Simulation summary

We ran PBE on orthorhombic ZrRuP in Pnma, No. 62 and found that its density of states within about 0.4 eV of the Fermi energy is 0.549 states/eV per atom.